Ba2Bi2Te2S3 (P-4m2, tetragonal) was studied in r2SCAN+rVV10, where its formation enthalpy equals -1.2 eV per atom.

ZrGeTe (P-3m1, trigonal) was studied in PBE, where its magnetization M equals 0.0 μB/atom.

Within a fit to the RPA's screening (on r2SCAN's bands), AgMgN (Fddd, orthorhombic) is found to have a range-separation parameter μ of 1.33 Å⁻¹.

Na2SrMnV2O8 (P21/c, monoclinic) was studied in r²SCAN, where its theoretical gravimetric energy density (Na-ion cathode) equals 353 Wh/kg.